DFT results

Calculations on ScInPbBr6 in No. 149 with OFR2 yield a volume of 34.7 Å³/atom.

Calculations on Mn3Sn in No. 225 with DFT (LDA) (remark: not the ground state; doubtful: it includes the strain energy of another functional's geometry) yield a formation energy of 0.52 eV/atom.